{"formula": "gas-phase ligand exchange Ir(EtCp)(cod) + Al(CH3)3 → Ir(CH3)(cod) + Al(EtCp)(CH3)2", "case": "cod: 1,5-cyclooctadiene", "xc": "transition-state theory with Eckart tunneling on ωB97M-V//ωB97X-D3(BJ)", "remark": "not checked against measurements", "log10 of the per-collision reaction probability at 100 °C in the high-pressure limit": -24.8, "log10 of the per-collision reaction probability at 200 °C in the high-pressure limit": -19.2, "log10 of the per-collision reaction probability at 300 °C in the high-pressure limit": -16.3, "log10 of the per-collision reaction probability at 400 °C in the high-pressure limit": -14.7}
{"formula": "In3AlAs4", "sg": "P-43m", "case": "interstitial B, an ordered alloy", "xc": "r2SCAN+rVV10", "d_NN(B–As) at q = +3 [Å]": 2.08, "d_NN(B–As) at q = +1 [Å]": 1.85}
{"formula": "CCHCHCHC(C)CHC* + O* → CCHC(C)CHCHCC* + OH* on Ru(0001)", "xc": "RPBE//rev-vdW-DF2", "E_a relative to separately adsorbed reactants [eV]": 2.02}
{"formula": "Si DB backed by three O atoms near the Si0.75Ge0.25(110)/SiO2 interface, Si0.75Ge0.25 strained to Si", "case": "4.3 Å into the amorphous SiO2 from interface 2, total charge 0, reaction: Si• + H2 → Si-H + H", "xc": "r²SCAN", "remark": "one path at one site in one model; the products have a lower arrangement; the same calculation in HSE06 missed its lab check", "reverse energy barrier [eV]": 0.05}
{"formula": "aqueous [CeO(H2O)6]²⁺", "case": "pentagonal bipyramidal, singlet", "xc": "ωB97M-V/SMD//B3LYP-D4 with 12 explicit outer waters", "mean total intrinsic atomic orbital (IAO) charge of the outer-shell waters [e]": 0.62}
{"formula": "regular O atom near the interface of amorphous Al2O3 on ZnO(11-20)", "case": "5.3 Å into the amorphous Al2O3 from interface 1, total charge +1, reaction: O-H → H on another O, sought towards the channel's middle", "xc": "r2SCAN + harmonic transition-state theory", "remark": "one path at one site in one model; may include a change elsewhere in the stack; only H's modes are counted; no tunnelling; not checked against measurements", "k_f,H/k_f,D at 125 °C": 3.9, "k_f,H/k_f,D at 400 °C": 2.5, "k_r,H/k_r,D at 125 °C": 3.8, "k_r,H/k_r,D at 400 °C": 2.4}
{"formula": "Ni5Al3", "sg": "Cmmm", "case": "off-center substitutional O at the Al site, 2b Wyckoff site of Al, a shorter than b", "xc": "r²SCAN", "remark": "not checked against measurements", "relative formation energy of O (most stable site = 0) under extreme Ni-rich conditions, at which a native defect forms at no energy cost [eV]": 0.94, "relative formation energy of O (most stable site = 0) under extreme Al-rich conditions, at which a native defect forms at no energy cost [eV]": 1.84, "formation energy relative to the most stable O site, at the midpoint of the chemical potential range [eV]": 1.39}
{"formula": "the gas-phase reaction TiBr2 → TiBr + Br", "xc": "a collision-limit estimate on PBE0-D3(BJ)", "remark": "not checked against measurements", "log₁₀ of the upper-bound high-pressure-limit rate coefficient in s⁻¹ at 200 °C": -29.6, "log₁₀ of the upper-bound high-pressure-limit rate coefficient in s⁻¹ at 300 °C": -21.6, "log₁₀ of the upper-bound high-pressure-limit rate coefficient in s⁻¹ at 400 °C": -15.9}
{"formula": "alpha-quartz SiO2", "sg": "P3221", "case": "Fe_Si center, charge +1, spin 3/2, about C2 symmetry, nucleus: O with 1 Fe at 1.69 Å and 1 Si at 1.69 Å, 1.69 Å from the atom with the most spin, mean of 2 alike", "xc": "HSE06", "¹⁷O A_iso [MHz]": -13.2, "electron–nuclear dipolar coupling constant T for ¹⁷O (A∥ = A_iso + 2T) [MHz]": 9.96, "¹⁷O nuclear quadrupole coupling e²Qq/h [MHz]": -8.31, "η_EFG": 0.19, "Voronoi spin population of the atom [electrons]": 0.030, "N_s↑ − N_s↓ in the atom's PAW sphere [electrons]": 0.004}
{"formula": "gaseous Si(CH2tBu)Cl3", "case": "name: trichloro(neopentyl)silane", "xc": "ωB97X-D3(BJ)", "E_ZPE [eV]": 4.278}
{"formula": "KRh2As2", "sg": "I4/mmm", "case": "r2SCAN structure", "xc": "LAK + Boltzmann transport with a constant mean free path", "remark": "not checked against measurements", "orbital MR (B ⊥ I, Bλ = 100 T nm, three-axis average) [%]": 1.5, "orbital MR (B ⊥ I, Bλ = 1000 T nm, three-axis average) [%]": 45, "longitudinal orbital MR (three-axis average, field × mean free path = 100 T nm) [%]": 0.26, "longitudinal orbital MR (three-axis average, field × mean free path = 1000 T nm) [%]": 8.8}
{"formula": "amorphous phase of In-Ga-Zn-O with 1:3:2 cation stoichiometry", "case": "O atom (of a hydroxyl; neighbours Zn at 1.98 Å (which has 5 O), In at 2.15 Å (6 O); H at 0.982 Å; 0.98 Å from the defect) at interstitial H (charge -1; as a hydroxyl; nearest metals Zn at 2.4 Å, In at 2.7 Å, In at 2.8 Å, Ga at 2.8 Å and Ga at 3.0 Å)", "xc": "LAK on r2SCAN geometries", "remark": "such values missed their lab check; a learned potential made the glass; it may ionize in a larger cell; metals trap two of the electrons, and in HSE06 such forms are almost never as stable as charge +1", "electric quadrupole coupling constant C_Q of the O-17 nucleus [MHz]": 5.44, "quadrupolar asymmetry": 0.85}